DFT-r2SCAN gives the (110) surface of TiPd3Al [Cmcm] (ending in Pd over Al) a direction-averaged surface stress (tensile positive) of 1.6 N/m.
DFT-r2SCAN gives interstitial N (Nᵢ) diffusion in 4H-silicon carbide (q=0, unpaired electrons: 1) (remark: this method missed its lab check) an Em in the (0 0 1) plane of 2.44 eV.
r²SCAN with HSE06 band edges predicts that a Na-site vacancy (VNa) in sodium thioarsenite (Na₃AsS₃) [P2₁3] (4a site at (0.08, 0.08, 0.08)) (remark: further charges may be stable) has an unpaired electron count at charge 0 of 1 and an unpaired electron count at charge -1 of 0.00.
DFT-r2SCAN predicts that the (0001) face of LaTiSbO₆ [P-31c] (terminated by half a layer of La, with 3 O beneath, from the bulk band edges) has an ionization potential of 5.1 eV.
r²SCAN+rVV10 with HSE06 band edges gives Al-site Mg (MgAl) in aluminum thiophosphate (AlPS₄) [P-42c] (in the growth limit that most favours this defect) a defect formation enthalpy with the Fermi energy at midgap of 0.76 eV.
r²SCAN with HSE06 band edges predicts that N on O's site in BiCuW2O8 [P-1] (site 2i at 0.46 0.3 0.52, in the growth that favours it most) (remark: further charges may be stable) has a formation energy in the 0 charge state with the Fermi level at the valence band maximum of 3.02 eV and a formation energy in the -1 charge state with the Fermi level at the valence band maximum of 3.59 eV.
r²SCAN with HSE06 band edges predicts that Mg-site Tm (TmMg) in Mg₃SeS₂ [Immm] (4i position, fractional coordinates 0, 0, 0.33) (remark: further charges may be stable; 4f levels left out) has a (0/+1) charge transition level above the VBM of 3.20 eV and a (0/+1) charge transition level below the CBM of 0.02 eV.
DFT-r2SCAN gives the (0001) face of Sc₃HfAl₈ [R3m] (terminated by 3 Al, with Hf beneath) a work function of 4.2 eV.
r²SCAN+rVV10 with HSE06 band edges predicts that Mo-site Ta (TaMo) in alpha-molybdenum trioxide (μi fixed by the host's decomposition phases) (remark: further charges may be stable) has a formation energy in the +2 charge state with the Fermi level at the valence band maximum of -0.08 eV, a formation energy in the +1 charge state with the Fermi level at the valence band maximum of 1.13 eV, a formation energy in the 0 charge state with the Fermi level at the valence band maximum of 2.24 eV and a formation energy in the -1 charge state with the Fermi level at the valence band maximum of 3.65 eV.
r²SCAN with HSE06 band edges gives S vacancy in CuNiSbS3 [P212121] (site 4a at 0.21 0.13 0.91, in the growth that favours it most) (remark: further charges may be stable) a defect formation enthalpy with the Fermi energy at midgap of 1.38 eV.
DFT-HSE06 gives the (102) face of Bi₂Cu₂O₂TeS [P4mm] (Cu-terminated, with O and S beneath, from the bulk band edges) an EA of 4.0 eV.
DFT-r2SCAN gives the (100) face of La₄Cu₃MoO₁₂ [P2₁/m] (terminated by 4 O, with 2 Cu beneath, from the bulk band edges) an ionization potential of 5.5 eV.
DFT-HSE06 gives the (11-1) face of ordered BeGeAs₀.₅P₁.₅ [C2] (P-terminated, with BeGe beneath, from the bulk band edges) an EA of 4.2 eV.
r²SCAN+rVV10 with HSE06 band edges predicts that Mg on In's site in AgInTe2 [I-42d] (in the growth that favours it most) has a formation energy in the 0 charge state with the Fermi level at the valence band maximum of 0.72 eV and a formation energy in the -1 charge state with the Fermi level at the valence band maximum of 0.75 eV.
DFT-r2SCAN gives the (130) face of Nb₅Bi [Cmmm] (terminated by half a layer of Nb, with Nb and Nb₂Bi beneath) a direction-averaged surface stress (tensile positive) of 2.6 N/m.
DFT-HSE06 gives S-site F (FS) in scandium(III) sulfide (Sc₂S₃) [P-1] (2i position, fractional coordinates 0.35, 0.22, 0.38) a (0/+1) charge transition level above the VBM of 2.19 eV and a (0/+1) charge transition level below the CBM of 0.04 eV.